Calculated properties

bare p(2×2) reconstruction of Ge(100), dimers buckled, reaction H2O → OH* + H* (dissociative adsorption), A = 1.28 nm² per surface cell by transition-state theory on r2SCAN+rVV10 (remark: this method missed its lab check on barriers) → decadic logarithm of the rate per available site in 1/s, from the gas phase over the barrier, at 1 Torr and 100 °C 1.4, decadic logarithm of the rate per available site in 1/s, from the gas phase over the barrier, at 1 Torr and 200 °C 1.5, decadic logarithm of the rate per available site in 1/s, from the gas phase over the barrier, at 1 Torr and 300 °C 1.5, decadic logarithm of the rate per available site in 1/s, from the gas phase over the barrier, at 1 Torr and 400 °C 1.6, lg(k/s⁻¹), adsorbed state → TS, at 100 °C 3.7, lg(k/s⁻¹), adsorbed state → TS, at 200 °C 5.4
β-Si3N4(0001) with 6.0 NH2 and 6.0 NH per nm², etch step (*N)2SiF2 + HF(g) → (*N)SiF3 + *NH (HF breaking the Si-N back bond; once the site has reacted with 1 HF; the site also has a dative bond to *NH2), 1.50 nm² cell by transition-state theory on RPBE//r2SCAN+rVV10 (remark: r2SCAN+rVV10 missed its lab check on barriers; a higher saddle may lie on the way) → log10 of the rate in s⁻¹ at which a free site reacts over the barrier with the gas at 1 Torr, 250 °C -7.3, log10 of the rate in s⁻¹ at which a free site reacts over the barrier with the gas at 1 Torr, 600 °C -3.4, log10 of the rate coefficient in s⁻¹ for crossing the activation barrier from the adsorbed state, 25 °C -13.3, log10 of the rate coefficient in s⁻¹ for crossing the activation barrier from the adsorbed state, 250 °C -2.2, log10 of the rate coefficient in s⁻¹ for crossing the activation barrier from the adsorbed state, 600 °C 3.7
α-cristobalite SiO2(101) with 4.9 F atoms per nm², ligand transfer F* + BF2Cl → Cl* + BF3, which hands Cl to a top Si atom (originally bonded to 3 O and 1 F), surface area of 1.63 nm² per cell by transition-state theory on RPBE//r2SCAN+rVV10 (remark: r2SCAN+rVV10 missed its lab check on barriers) → log10 of the rate in s⁻¹ at which a free site reacts over the barrier with the gas at 1 Torr, 150 °C -18.7, log10 of the rate in s⁻¹ at which a free site reacts over the barrier with the gas at 1 Torr, 250 °C -15.0, log10 of the rate in s⁻¹ at which a free site reacts over the barrier with the gas at 1 Torr, 350 °C -12.4
pristine (11-20) facet of GaN, reaction AsH3(g) → AsH2* + H* (dissociative adsorption; AsH2 goes to the Ga atom and H to the N atom) at two bonded surface atoms (bare Ga and bare N), in-plane supercell area of 1.14 nm² by transition-state theory on r2SCAN+rVV10 (remark: this method missed its lab check on barriers; a higher saddle may lie on the way) → decadic logarithm of the rate of passage over the barrier (s⁻¹ per empty site) starting from gas at 1 Torr and 700 °C 1.6, decadic logarithm of the rate of passage over the barrier (s⁻¹ per empty site) starting from gas at 1 Torr and 900 °C 1.9, decadic logarithm of the rate of passage over the barrier (s⁻¹ per empty site) starting from gas at 1 Torr and 1100 °C 2.2, log10(kf/s⁻¹) at 700 °C starting from the adsorbed pre-reaction complex 7.8, log10(kf/s⁻¹) at 900 °C starting from the adsorbed pre-reaction complex 8.7, log10(kf/s⁻¹) at 1100 °C starting from the adsorbed pre-reaction complex 9.3
uncovered Al(111) surface, reaction N2H4 → NHNH2* + H* (dissociative adsorption), A = 1.10 nm² per surface cell by transition-state theory on RPBE//r2SCAN+rVV10 (remark: r2SCAN+rVV10 missed its lab check on barriers) → decadic logarithm of the rate per available site in 1/s, from the gas phase over the barrier, at 1 Torr and 100 °C -7.4, decadic logarithm of the rate per available site in 1/s, from the gas phase over the barrier, at 1 Torr and 200 °C -5.6, decadic logarithm of the rate per available site in 1/s, from the gas phase over the barrier, at 1 Torr and 300 °C -4.4, decadic logarithm of the rate per available site in 1/s, from the gas phase over the barrier, at 1 Torr and 400 °C -3.5, lg(k/s⁻¹), adsorbed state → TS, at 100 °C -0.8, lg(k/s⁻¹), adsorbed state → TS, at 200 °C 1.9
bare GaAs(111)B surface in its (2×2) phase, reaction Sb(CH3)3(g) → Sb(CH3)2* + CH3* (dissociative adsorption) at two atoms of one trimer (bare As and bare As), A = 1.66 nm² per surface cell by transition-state theory on HSE06-D3(BJ)//r2SCAN+rVV10 (remark: r2SCAN+rVV10 missed its lab check on barriers; a lower path may exist) → decadic logarithm of the rate per available site in 1/s, from the gas phase over the barrier, at 1 Torr and 400 °C -11.7, decadic logarithm of the rate per available site in 1/s, from the gas phase over the barrier, at 1 Torr and 550 °C -9.1, decadic logarithm of the rate per available site in 1/s, from the gas phase over the barrier, at 1 Torr and 700 °C -7.2, lg(k/s⁻¹), adsorbed state → TS, at 400 °C -5.9, lg(k/s⁻¹), adsorbed state → TS, at 550 °C -2.2, lg(k/s⁻¹), adsorbed state → TS, at 700 °C 0.3
Y2O3(111) (bixbyite), fluorinated with 9.3 F atoms per nm², etch step *YF3 + HF(g) → *YF3-F + H (on 1 O), where F is shared with Y (HF splitting its H-F bond), simulation cell of 1.94 nm² by transition-state theory on r2SCAN+rVV10 (remark: not checked against measurements; the surface has many forms, and lower ones may exist) → log base 10 of the number of barrier crossings per second per open site from the gas at 250 °C and 1 Torr 1.5, log base 10 of the number of barrier crossings per second per open site from the gas at 600 °C and 1 Torr 2.1, log₁₀[k(25 °C)/s⁻¹] for reaction from the adsorbed complex -3.8, log₁₀[k(250 °C)/s⁻¹] for reaction from the adsorbed complex 3.3, log₁₀[k(600 °C)/s⁻¹] for reaction from the adsorbed complex 7.2
dimerized Si0.5Ge0.5(100)-(2×1) with all dimer atoms singly capped by chlorine, etch step (*Si)2(*SiCl)GeCl + HCl(g) → (*Si)(*SiCl)GeCl2 + *SiH (HCl breaking the Ge-Si back bond), Ge center, neighbors before reaction Cl (2.16 Å), Si (2.40 Å), Si (2.41 Å) and Si (2.46 Å), scission of the 2.41 Å bond, 1.22 nm² cell by transition-state theory on r2SCAN+rVV10 (remark: this method missed its lab check on barriers; a lower path may exist; one random arrangement of the alloy) → log base 10 of the number of barrier crossings per second per open site from the gas at 25 °C and 1 Torr -25.4, log base 10 of the number of barrier crossings per second per open site from the gas at 250 °C and 1 Torr -13.2, log base 10 of the number of barrier crossings per second per open site from the gas at 600 °C and 1 Torr -6.6, log₁₀[k(25 °C)/s⁻¹] for reaction from the adsorbed complex -19.2, log₁₀[k(250 °C)/s⁻¹] for reaction from the adsorbed complex -6.2
β-ZrF4(100) with one extra ZrF4 unit, ligand transfer F* + SiCl4 → Cl* + SiFCl3, which hands Cl to the added Zr atom (originally bonded to 6 F; already with 2 Cl in place of as many F), surface area of 1.54 nm² per cell by transition-state theory on rev-vdW-DF2//r2SCAN+rVV10 (remark: r2SCAN+rVV10 missed its lab check on barriers) → log10 of the rate in s⁻¹ at which a free site reacts over the barrier with the gas at 1 Torr, 150 °C -5.9, log10 of the rate in s⁻¹ at which a free site reacts over the barrier with the gas at 1 Torr, 250 °C -4.7, log10 of the rate in s⁻¹ at which a free site reacts over the barrier with the gas at 1 Torr, 350 °C -3.9, log10 of the rate coefficient in s⁻¹ for crossing the activation barrier from the adsorbed state, 150 °C 1.7, log10 of the rate coefficient in s⁻¹ for crossing the activation barrier from the adsorbed state, 250 °C 3.6, log10 of the rate coefficient in s⁻¹ for crossing the activation barrier from the adsorbed state, 350 °C 4.8
(2×1) Si(100) with H on every dimer atom, one each, etch step (*Si)SiBr3 + Br(g) → *Si• + SiBr4(g) (Br• breaking the last Si-Si back bond; once the site has reacted with 2 HBr), surface area of 1.18 nm² per cell by transition-state theory on RPBE//r2SCAN+rVV10 (remark: r2SCAN+rVV10 missed its lab check on barriers; a barrierless path may exist; semilocal DFT tends to lower or remove radicals' barriers; the path was followed in a higher electronic state; without the halogen atom's spin-orbit coupling) → log10 of the rate in s⁻¹ at which a free site reacts over the barrier with the gas at 1 Torr, 25 °C -4.3, log10 of the rate in s⁻¹ at which a free site reacts over the barrier with the gas at 1 Torr, 250 °C -0.8, log10 of the rate in s⁻¹ at which a free site reacts over the barrier with the gas at 1 Torr, 600 °C 1.2
unpassivated clean InAs(110) surface, reaction SbH3(g) → SbH2* + H* (dissociative adsorption; SbH2 goes to the In atom and H to the As atom) at two bonded surface atoms (bare In and bare As), A = 1.57 nm² per surface cell by transition-state theory on HSE06-D3(BJ)//r2SCAN+rVV10 (remark: r2SCAN+rVV10 missed its lab check on barriers) → decadic logarithm of the rate per available site in 1/s, from the gas phase over the barrier, at 1 Torr and 400 °C 0.4, decadic logarithm of the rate per available site in 1/s, from the gas phase over the barrier, at 1 Torr and 550 °C 0.9, decadic logarithm of the rate per available site in 1/s, from the gas phase over the barrier, at 1 Torr and 700 °C 1.3, lg(k/s⁻¹), adsorbed state → TS, at 400 °C 5.0, lg(k/s⁻¹), adsorbed state → TS, at 550 °C 6.5, lg(k/s⁻¹), adsorbed state → TS, at 700 °C 7.4
bare β-Ga2O3(010), etch step CF3I(g) → CF3 (on 1 O) + I (on 2 Ga), with the surface's Ga-O formed, and Ga-O and Ga-O parted (CF3I breaking its C-I bond), 1.37 nm² cell by transition-state theory on r2SCAN+rVV10 (remark: not checked against measurements; the surface is metastable, as it has a lower form) → log base 10 of the number of barrier crossings per second per open site from the gas at 250 °C and 1 Torr -4.6, log base 10 of the number of barrier crossings per second per open site from the gas at 600 °C and 1 Torr -2.1, log₁₀[k(25 °C)/s⁻¹] for reaction from the adsorbed complex -13.0, log₁₀[k(250 °C)/s⁻¹] for reaction from the adsorbed complex -2.0, log₁₀[k(600 °C)/s⁻¹] for reaction from the adsorbed complex 3.8
bixbyite-structure In2O3(111) fluorinated to 3.4 F per nm², ligand transfer F* + Zn(CH3)2 → CH3* + ZnF(CH3), which hands CH3 to a top In atom (originally bonded to 3 O and 3 F), surface area of 1.78 nm² per cell by transition-state theory on HSE06-D3(BJ)//r2SCAN+rVV10 (remark: r2SCAN+rVV10 missed its lab check on barriers; a higher saddle may lie on the way; the barrier may be largely the molecule's release from another site; the products lie above the transition state) → log10 of the rate in s⁻¹ at which a free site reacts over the barrier with the gas at 1 Torr, 150 °C -2.3, log10 of the rate in s⁻¹ at which a free site reacts over the barrier with the gas at 1 Torr, 250 °C -1.7, log10 of the rate in s⁻¹ at which a free site reacts over the barrier with the gas at 1 Torr, 350 °C -1.2
bare (0001) face of alpha-phase Al2O3, etch step CH3Cl(g) → CH3 (on 1 O) + Cl (on 1 Al), with the surface's O-Al and O-Al formed (CH3Cl breaking its C-Cl bond), surface area of 1.37 nm² per cell by transition-state theory on rev-vdW-DF2//r2SCAN+rVV10 (remark: not checked against measurements) → log10 of the rate in s⁻¹ at which a free site reacts over the barrier with the gas at 1 Torr, 250 °C -1.7, log10 of the rate in s⁻¹ at which a free site reacts over the barrier with the gas at 1 Torr, 600 °C -0.4, log10 of the rate coefficient in s⁻¹ for crossing the activation barrier from the adsorbed state, 25 °C -6.2, log10 of the rate coefficient in s⁻¹ for crossing the activation barrier from the adsorbed state, 250 °C 1.5, log10 of the rate coefficient in s⁻¹ for crossing the activation barrier from the adsorbed state, 600 °C 5.7
amorphous-phase HfF4, ligand transfer F* + SiCl3(CH3) → Cl* + SiFCl2(CH3), which hands Cl to a top Hf atom (originally bonded to 6 F), surface area of 1.39 nm² per cell by transition-state theory on rev-vdW-DF2//r2SCAN+rVV10 (remark: r2SCAN+rVV10 missed its lab check on barriers; one site of one small amorphous model) → log10 of the rate in s⁻¹ at which a free site reacts over the barrier with the gas at 1 Torr, 150 °C -2.7, log10 of the rate in s⁻¹ at which a free site reacts over the barrier with the gas at 1 Torr, 250 °C -2.2, log10 of the rate in s⁻¹ at which a free site reacts over the barrier with the gas at 1 Torr, 350 °C -1.9, log10 of the rate coefficient in s⁻¹ for crossing the activation barrier from the adsorbed state, 150 °C 5.0, log10 of the rate coefficient in s⁻¹ for crossing the activation barrier from the adsorbed state, 250 °C 6.3, log10 of the rate coefficient in s⁻¹ for crossing the activation barrier from the adsorbed state, 350 °C 7.2
m-ZrO2(001), clean surface, etch step CH2F2(g) → CH2F (on 1 O and 1 Zr) + F (on 2 Zr), with the surface's Zr-O parted (CH2F2 breaking its C-F bond), surface area of 1.07 nm² per cell by transition-state theory on rev-vdW-DF2//r2SCAN+rVV10 (remark: not checked against measurements; the surface is metastable, as it has a lower form) → log10 of the rate in s⁻¹ at which a free site reacts over the barrier with the gas at 1 Torr, 25 °C -6.6, log10 of the rate in s⁻¹ at which a free site reacts over the barrier with the gas at 1 Torr, 250 °C -3.2, log10 of the rate in s⁻¹ at which a free site reacts over the barrier with the gas at 1 Torr, 600 °C -1.1, log10 of the rate coefficient in s⁻¹ for crossing the activation barrier from the adsorbed state, 25 °C -4.5, log10 of the rate coefficient in s⁻¹ for crossing the activation barrier from the adsorbed state, 250 °C 2.8, log10 of the rate coefficient in s⁻¹ for crossing the activation barrier from the adsorbed state, 600 °C 6.7
unmodified anatase TiO2(001), etch step CH2F2(g) → CH2 (on 2 O) + 2 F (each on 1 Ti), with the surface's Ti-O and Ti-O parted (CH2F2 breaking its C-F bond), surface area of 1.28 nm² per cell by transition-state theory on ωB97M-V//r2SCAN+rVV10 (remark: not checked against measurements; the surface is metastable, as it has a lower form) → log10 of the rate in s⁻¹ at which a free site reacts over the barrier with the gas at 1 Torr, 25 °C -1.0, log10 of the rate in s⁻¹ at which a free site reacts over the barrier with the gas at 1 Torr, 250 °C -0.3, log10 of the rate in s⁻¹ at which a free site reacts over the barrier with the gas at 1 Torr, 600 °C 0.4, log10 of the rate coefficient in s⁻¹ for crossing the activation barrier from the adsorbed state, 25 °C -0.1, log10 of the rate coefficient in s⁻¹ for crossing the activation barrier from the adsorbed state, 250 °C 5.3, log10 of the rate coefficient in s⁻¹ for crossing the activation barrier from the adsorbed state, 600 °C 8.2
4H-SiC(0001) with a single hydrogen atom chemisorbed on each first-layer Si atom, etch step (*C)3Si• + C2F6(g) → (*C)3SiF + CF3(CF2)(g) (the dangling bond taking F from C2F6), simulation cell of 0.98 nm² by transition-state theory on r2SCAN+rVV10 (remark: this method missed its lab check on barriers; on the hexagonally stacked one of this polytype's two terraces; semilocal DFT tends to lower or remove radicals' barriers) → log base 10 of the number of barrier crossings per second per open site from the gas at 25 °C and 1 Torr -10.4, log base 10 of the number of barrier crossings per second per open site from the gas at 250 °C and 1 Torr -5.0, log base 10 of the number of barrier crossings per second per open site from the gas at 600 °C and 1 Torr -2.0, log₁₀[k(25 °C)/s⁻¹] for reaction from the adsorbed complex -2.3, log₁₀[k(250 °C)/s⁻¹] for reaction from the adsorbed complex 4.1
6-coordinate surface site on α-AlF3(01-12), ligand transfer F* + HBr → Br* + HF, which hands Br to a top Al atom (originally bonded to 6 F), surface area of 1.92 nm² per cell by transition-state theory on rev-vdW-DF2//r2SCAN+rVV10 (remark: r2SCAN+rVV10 missed its lab check on barriers; a higher saddle may lie on the way; a lower path may exist; the products lie above the transition state) → log10 of the rate in s⁻¹ at which a free site reacts over the barrier with the gas at 1 Torr, 150 °C -3.2, log10 of the rate in s⁻¹ at which a free site reacts over the barrier with the gas at 1 Torr, 250 °C -2.2, log10 of the rate in s⁻¹ at which a free site reacts over the barrier with the gas at 1 Torr, 350 °C -1.5, log10 of the rate coefficient in s⁻¹ for crossing the activation barrier from the adsorbed state, 150 °C -1.8, log10 of the rate coefficient in s⁻¹ for crossing the activation barrier from the adsorbed state, 250 °C 1.1, log10 of the rate coefficient in s⁻¹ for crossing the activation barrier from the adsorbed state, 350 °C 3.0
a-InGaZnO4 with 6.9 OH/nm², reaction O-Hf(NEtMe)3* + H2O → O-Hf(NEtMe)2(OH)* + HNEtMe (co-reactant's ligand exchange; following O-H* + Hf(NEtMe)4 → O-Hf(NEtMe)3* + HNEtMe; the grafted Hf is bonded to two O of the surface), A = 1.16 nm² per surface cell by transition-state theory on rev-vdW-DF2//r2SCAN+rVV10 (remark: r2SCAN+rVV10 missed its lab check on barriers; one patch of a glass that a learned potential made; the reference surface relaxed to a lower form) → decadic logarithm of the rate per available site in 1/s, from the gas phase over the barrier, at 1 Torr and 200 °C 4.9, decadic logarithm of the rate per available site in 1/s, from the gas phase over the barrier, at 1 Torr and 300 °C 4.5, decadic logarithm of the rate per available site in 1/s, from the gas phase over the barrier, at 1 Torr and 400 °C 4.2, lg(k/s⁻¹), adsorbed state → TS, at 100 °C 5.5, lg(k/s⁻¹), adsorbed state → TS, at 200 °C 7.1, lg(k/s⁻¹), adsorbed state → TS, at 300 °C 8.1
otherwise adsorbate-free AlN(10-10) surface, reaction H2(g) + C2H5* → H* + C2H6(g) (exchange with a surface group; the molecule's H atom bonds to the surface group's C atom, and the rest of the molecule stays on the surface) at a surface Al atom, adjacent N-H group, surface supercell of 1.23 nm² by transition-state theory on HSE06-D3(BJ)//r2SCAN+rVV10 (remark: not checked against measurements) → decadic logarithm of the rate per available site in 1/s, from the gas phase over the barrier, at 1 Torr and 1100 °C 1.1, decadic logarithm of the rate per available site in 1/s, from the gas phase over the barrier, at 1 Torr and 1350 °C 1.5, decadic logarithm of the rate per available site in 1/s, from the gas phase over the barrier, at 1 Torr and 1600 °C 1.8
otherwise H-covered Ge(001) with a (2×1) reconstruction, reaction Ge2H6(g) → Ge2H5* + H* (dissociative adsorption; Ge2H5 goes to the Ge atom and H to the Sn atom) at the two atoms of one dimer (bare Ge and bare Sn), A = 2.56 nm² per surface cell by transition-state theory on HSE06-D3(BJ)//r2SCAN+rVV10 (remark: r2SCAN+rVV10 missed its lab check on barriers) → decadic logarithm of the rate per available site in 1/s, from the gas phase over the barrier, at 1 Torr and 300 °C -0.2, decadic logarithm of the rate per available site in 1/s, from the gas phase over the barrier, at 1 Torr and 400 °C 0.1, decadic logarithm of the rate per available site in 1/s, from the gas phase over the barrier, at 1 Torr and 500 °C 0.4, lg(k/s⁻¹), adsorbed state → TS, at 300 °C 4.9, lg(k/s⁻¹), adsorbed state → TS, at 400 °C 6.0, lg(k/s⁻¹), adsorbed state → TS, at 500 °C 6.9
hydroxylated monoclinic HfO2(-111) with 2.3×10¹⁴ cm⁻² terminal and 2.3×10¹⁴ cm⁻² bridging OH groups, reaction O-SiH2(NEt2)* + H2O → O-SiH2(OH)* + HNEt2 (co-reactant's ligand exchange; following O-H* + SiH2(NEt2)2 → O-SiH2(NEt2)* + HNEt2; the grafted Si is bonded to one O of the surface), A = 1.31 nm² per surface cell by transition-state theory on ωB97M-V//r2SCAN+rVV10 (remark: r2SCAN+rVV10 missed its lab check on barriers; a higher saddle may lie on the way; the barrier may be largely the molecule's release from another site) → decadic logarithm of the rate per available site in 1/s, from the gas phase over the barrier, at 1 Torr and 300 °C 4.8, decadic logarithm of the rate per available site in 1/s, from the gas phase over the barrier, at 1 Torr and 400 °C 4.3, lg(k/s⁻¹), adsorbed state → TS, at 100 °C 1.7, lg(k/s⁻¹), adsorbed state → TS, at 200 °C 4.2, lg(k/s⁻¹), adsorbed state → TS, at 300 °C 5.8, lg(k/s⁻¹), adsorbed state → TS, at 400 °C 6.9
diamond(100)(2×1) with each dimer atom capped by one F, etch step H(g) → H (on its neighbour C), with the surface's C-C parted (the first reaction of H• near the C-C back bond of (*C)2(*CF)CF), surface area of 1.01 nm² per cell by transition-state theory on RPBE//r2SCAN+rVV10 (remark: r2SCAN+rVV10 missed its lab check on barriers; a higher saddle may lie on the way; another bond may react more easily; semilocal DFT tends to lower or remove radicals' barriers) → log10 of the rate in s⁻¹ at which a free site reacts over the barrier with the gas at 1 Torr, 25 °C -25.9, log10 of the rate in s⁻¹ at which a free site reacts over the barrier with the gas at 1 Torr, 250 °C -12.8, log10 of the rate in s⁻¹ at which a free site reacts over the barrier with the gas at 1 Torr, 600 °C -5.8